DFT results

Si hopping along Si⁰-Si³⁺-O at a Si(110)/SiO2 interface, model A (entry 7: Si-Si 2.34 Å, Si-O-Si 131°)
functional: r2SCAN (VASP, on a learned potential's structure, mesh: 2)
energy difference for the hop (final minus initial): -0.04 eV